First-principles data

SiH₂I(ads) → SiHI(ads) + H(ads) on Si-terminated PtSi(011) (axes b < a < c) by optB88-vdW//rev-vdW-DF2 (remark: not checked against measurements) → energy change of the surface reaction, each species adsorbed on its own -0.28 eV
aqueous Ga-N scission with the HF/H₃O⁺ pair as the etchant (Ga(OH)₂(H₂O)-NHGa(OH)₂(H₂O) cluster for GaN), via initial addition of the incoming ligand to the metal, 1 M etchant as a preformed complex, 3 added explicit waters by LC-ωPBE-D3(BJ)/SMD//B3LYP-D4 (remark: this method missed its lab check; the change with temperature is unreliable; the metal has fewer neighbors than in many solids, so may react far more easily than its film; the metal may hold too few waters; ωB97M-V's barriers on metals are below measured ones; forms with a further bridge, which can be much lower, were left out) → log10 of the reaction rate per bond in 1/s from the Eyring equation at 80 °C with the preassociated etchant complex at 1 M 1.6
aqueous conversion of [Ta(C7H5O2)(OH)4(H2O)] (distorted octahedral, singlet, ligand bound by 1 carboxyl O) to [Ta(C7H5O2)(OH)4] (octahedral, singlet, ligand bound by 2 carboxyl O), balanced by liquid water; ligand, in any protonation state: benzoate by LC-ωPBE-D3(BJ)/SMD//B3LYP-D4 with no outer waters (remark: not checked against measurements) → standard free energy change ΔG° at 25 °C 7.7 kJ mol⁻¹
bare Co(0001) surface, Ru atom (in C8H10O2Ru; bonded to 6 C, and to 2 Co of the surface) of the adsorbed product of the step Ru(dmbd)(CO)3 → Ru(dmbd)(CO)2* + CO* (dmbd = 2,3-dimethylbutadiene), surface coverage 1.19 nm⁻² by r2SCAN+rVV10 (remark: the product may have lower forms) → shortest Ru–C bond 1.96 Å, largest bond length d(Ru–C) 2.29 Å, d_min(Ru_ads–Co_surf) 2.46 Å, longest Ru–Co(surf) bond length 2.47 Å, height along the surface normal, measured from the adsorbate-free slab's topmost heavy atom 2.1 Å
Si₂Cl₆ on an otherwise clean Mo(110) surface, undissociated, 0.89 molecules/nm² by r2SCAN+rVV10 (remark: this method missed its lab check; at best metastable, as a reacted form is lower in r2SCAN+rVV10) → adsorption energy E_ads (negative = exothermic) -1.01 eV
monoclinic ZrO₂ (P2₁/c), complex of Cl substituting for O and F in an interstitial position, charge +2, on the O site with 3 Zr at 2.05 to 2.16 Å, atom: Zr with 6 O at 2.04 to 2.38 Å, 1 F at 2.38 Å and 1 Cl at 2.47 Å, 2.4 Å from the defect by r²SCAN → ground-state Bader charge of Zr 2.62 e, Bader charge difference Δq of Zr (defective minus pristine crystal) -0.04 e
amorphous In-Zn mixed oxide with a molar In-to-Zn ratio of 1:5, O atom (bonded to 1 In and 3 Zn; 3.49 Å from the defect) at an O vacancy holding one H (charge +1; as H on metal; the missing O was bonded to 1 In and 4 Zn; nearest metals Zn at 1.8 Å, Zn at 2.2 Å, In at 2.2 Å, Zn at 2.6 Å and Zn at 2.7 Å) by HSE06 on r2SCAN geometries (remark: such values missed their lab check; a learned potential made the glass) → C_Q (e²qQ/h) of ¹⁷O -4.20 MHz
C (Fd3̄m), substitutional As atom, charge +1, atom: C with 3 C at 1.52 Å and 1 As at 1.77 Å, 1.8 Å from the defect by HSE06 ΔSCF on r2SCAN geometries (remark: such values missed their lab check) → EB(C 1s) − EB(C 1s, perfect crystal) 0.74 eV
vanadium on W's site beside a vacancy of Se in free-standing monolayer 2H-WSe2 by HSE06 → q at EF = E_VBM + Eg/2 -1 e, most positive stable charge state 0.00 e, lowest stable charge state -1 e
the gas-phase ion-pair formation e⁻ + AlCl3(NH3) → AlCl2(NH3)⁺ + Cl⁻ + e⁻ by B2GP-PLYP-D3(BJ)//ωB97X-D3(BJ) (remark: not checked against measurements) → thermodynamic threshold (T = 0 K) 7.89 eV
K adatom on a free-standing 1H-WS₂ monolayer with two neighbouring V_S2 column vacancies, top and bottom S missing in each, at the highest point of the minimum-energy path through the sheet by r2SCAN+rVV10 → structural deformation energy of the sheet 3.28 eV
B-Nb2O5 (C2/c), Cr on Nb's site by HSE06 (remark: a charge may not be stable; this method missed its lab check on levels) → ZPL of the conduction-band-to-defect transition (initial charge state -1) 2.34 eV, Franck–Condon shift for electron capture at charge -1 1.51 eV, average vibrational quantum for electron capture by a centre of charge -1 75 meV, lower limit of the Huang-Rhys parameter for electron capture at q = -1 20.2, classical energy barrier to non-radiative electron capture by the defect in charge state -1 0.12 eV
arsenic dangling bond (backed by two gallium atoms and one indium atom) with added hydrogen near the interface of In₀.₅Ga₀.₅As(110) with Al₂O₃, 1.0 Å into the In₀.₅Ga₀.₅As from interface 2, lower (110) face of In₀.₅Ga₀.₅As against Al₂O₃ by HSE06 (remark: one site in one model; a lower structure may be missing; not checked against measurements) → binding energy (positive if bound) relative to interstitial H 8.0 Å into the In0.5Ga0.5As (Fermi level at the VBM of In0.5Ga0.5As) 0.82 eV, binding energy (positive if bound) relative to interstitial H 8.0 Å into the In0.5Ga0.5As (Fermi level at mid-gap of In0.5Ga0.5As) 0.82 eV, binding energy (positive if bound) relative to interstitial H 8.0 Å into the In0.5Ga0.5As (Fermi level at the CBM of In0.5Ga0.5As) 0.82 eV
amorphous multicomponent oxide with In, Ga and Zn cations in a mole ratio of 3:1:2, In atom (bonded to 5 O; to 6 O without the defect; 2.10 Å from the defect) at an O vacancy (charge 0; the missing O was bonded to 3 In; nearest metals In at 1.8 Å, In at 1.8 Å, In at 2.1 Å, Ga at 3.6 Å and Zn at 3.7 Å) by r²SCAN (remark: not checked against measurements; a learned potential made the glass; with the core hole its sign may differ) → initial-state contribution to the In 1s binding energy shift from the average over In atoms in the defect-free film 0.59 eV, change in the atom's initial-state In 1s binding energy on introducing the defect 0.54 eV
clean (101̄0)-oriented slab of wurtzite ZnO, reaction ZnCl2(NMe3)* + NMe3(g) → ZnCl2(NMe3)2* at a top Zn atom (originally bonded to 3 O), surface area of 1.34 nm² per cell by ωB97M-V//r2SCAN+rVV10 (remark: not checked against measurements; a state may be metastable) → reaction energy for uptake of the ligand -0.65 eV
wurtzite AlN with 8.33% Lu on the cation sublattice, (0001) film, in-plane biaxial strain -1%, a single quasi-random Al₄₄Lu₄N₄₈ configuration by r2SCAN+rVV10 → density 4.152 g/cc, effective polar phonon wavenumber perpendicular to c 666 cm⁻¹, effective polar optical phonon frequency parallel to the c axis 597 cm⁻¹